formula & symmetry & case & method & result \\
\hline
PtCuBe$_{4}$ & F$\bar{4}$3m, #216 & H in an interstitial position & r²SCAN & binding energy of one added H atom -0.82 eV; volume that one added H atom takes up 3.1 Å³; change of the cell's net moment with one H atom added 0.00 μB \\
(010)-oriented GaAlAs$_{2}$O$_{8}$ surface & P$\bar{1}$, #2 & - & r²SCAN & semilocal ionisation energy 9.19 eV; semilocal electron affinity 6.24 eV \\
PdPt3Sc4O14 & R-3m & - & PBEsol & volume 10.7 Å³ per atom \\
Ta3Ge & P42/n & - & r²SCAN & shear modulus 83 GPa; Young's modulus 220 GPa \\